Calculated properties

| Compound | System | Theory | Remark | Result |
|---|---|---|---|---|
| amorphous Al2O3 with 7.2 OH per nm² | reaction [CH3S]* + Mo(CO)6 → [CH3S]Mo(CO)5* + CO at a full inhibitor layer of methanethiol (bound by MeSH + OH* → CH3S* + H2O; 4.5 per nm²), 1.11 nm² cell | rev-vdW-DF2//r2SCAN+rVV10 | not checked against measurements; one patch of a glass that a learned potential made; the slab has a lower form | ETS relative to the separated reactants 0.75 eV; transition-state energy relative to the adsorbed state 1.29 eV; energy change of reaction from isolated reactants to adsorbed products 0.44 eV; reaction energy from the separated reactants to the separated products 0.44 eV |
| alpha-cristobalite SiO2(101) with 4.9 surface hydroxyls per nm² present as single silanols | reaction O-H* + Ru(EtCp)2 → O-Ru(EtCp)* + EtCpH (Ru(EtCp)2 = bis(ethylcyclopentadienyl)ruthenium) at a full inhibitor layer of (dimethylamino)trimethylsilane (bound by SiMe3(NMe2) + H* → SiC3H9* + C2H7N; 2.5 per nm²), 1.63 nm² cell | rev-vdW-DF2//r2SCAN+rVV10 | not checked against measurements; a higher saddle may lie on the way | ETS relative to the separated reactants 3.21 eV; transition-state energy relative to the adsorbed state 3.76 eV |
| clean Ru(0001) surface | reaction Ru(tmm)(CO)3 → C7H5O3Ru* + H* (by C-H scission; Ru(tmm)(CO)3 = tricarbonyl(trimethylenemethane)ruthenium) at a full inhibitor layer of butylphosphonic acid (bound by BuPO3H2 → PC4H10O3* + ½ H2; 5.7 per nm²), 1.57 nm² cell | r2SCAN+rVV10 | not checked against measurements; a surface atom is drawn up, over an unknown barrier; from a constrained structure, not a true saddle; its electronic state is in doubt; the reference layer relaxed to a lower form | ETS relative to the separated reactants 7.89 eV; transition-state energy relative to the adsorbed state 8.29 eV; shift of the transition-state energy by the inhibitor, inhibited less uninhibited surface, each at its best site 11.52 eV |
| amorphous Si3N4 with surface densities of 4.3 NH2 and 4.3 NH per nm² | reaction [C2H3O2]* + HfCl4 → Cl* + [C2H3O2]HfCl3 at a full inhibitor layer of acetic acid (bound by AcOH + NH2* → C2H3O2* + NH3; 4.3 per nm²), less one molecule per cell,, 1.16 nm² cell | r2SCAN+rVV10 | not checked against measurements; its edge-sharing tetrahedra may be unusually reactive; one patch of a glass that a learned potential made; the slab has a lower form | ETS relative to the separated reactants 0.25 eV; transition-state energy relative to the adsorbed state 2.38 eV; energy change of reaction from isolated reactants to adsorbed products -1.29 eV; reaction energy from the separated reactants to the separated products 0.02 eV |